When the aqueous cleavage of the Ge-Si bond of GeH(SiH3)2-SiH3 (a cluster model of SiGe) by acid hydrolysis with H3O⁺ (3 further explicit waters, etchant at 1 mol/L, direct path with no adduct) is calculated with ωB97M-V/SMD//B3LYP-D4 (remark: this method missed its lab check), the ΔE_elec of the reactant complex vs. separated reactants is -22.2 kJ/mol, the electronic energy of the transition state relative to the separated reactants, Ge-O forms, Ge-Si breaks and 2 H transfers is 155.8 kJ/mol and the ΔE_elec of the product complex vs. separated reactants is -4.8 kJ/mol.

We ran ωB97M-V/SMD//B3LYP-D4 on the aqueous oxidation of the Si-H bond of Si(OSiH3)3-H (a cluster model of silicon's native oxide) by Cl2 (3 further explicit waters, etchant at 1 mol/L, one-step oxidation) (remark: this method missed its lab check) and found that its ΔE_elec of the reactant complex vs. separated reactants is -30.6 kJ/mol, its electronic energy of the transition state relative to the separated reactants (Si-O forms, H-Cl forms, Si-H breaks, Cl-Cl breaks and H transfer) is -12.6 kJ/mol and its ΔE_elec of the product complex vs. separated reactants is -381.6 kJ/mol.

We ran ωB97M-V/SMD//B3LYP-D4 on the aqueous cleavage of the Si-N bond of SiF3-NHSiH3 (a cluster model of silicon nitride) by acid hydrolysis with H3O⁺ (6 further explicit waters, etchant at 1 mol/L, associative path) (remark: this method missed its lab check) and found that its ΔE_elec of the reactant complex vs. separated reactants is -22.5 kJ/mol, its TS1 electronic energy relative to the free reactants (Si-O bond forms) is -28.2 kJ/mol, its electronic energy of formation of the first intermediate (adduct) from the isolated reactants is -49.6 kJ/mol, its Eel(TS2, H transfer) − Eel(separated reactants) is -43.2 kJ/mol, its electronic energy change on forming the second intermediate (an adduct) from the isolated reactants is -52.7 kJ/mol and its ΔEel of the H-transfer transition state TS3 vs. separated reactants is -45.1 kJ/mol.

We ran ωB97M-V/SMD//B3LYP-D4 on the aqueous cleavage of the Si-O bond of Si(CH3)2-O in the ring Si(CH3)2O(SiH2O)2 (a cluster model of a low-k organosilicate) by HF with H3O⁺ (3 further explicit waters, etchant at 1 mol/L, its parts already together, direct path with no adduct) (remark: this method missed its lab check) and found that its ΔE_elec of the reactant complex vs. separated reactants is -32.5 kJ/mol, its electronic energy of the transition state relative to the separated reactants, Si-F forms, Si-O breaks and 3 H transfers is 21.1 kJ/mol and its ΔE_elec of the product complex vs. separated reactants is -66.8 kJ/mol.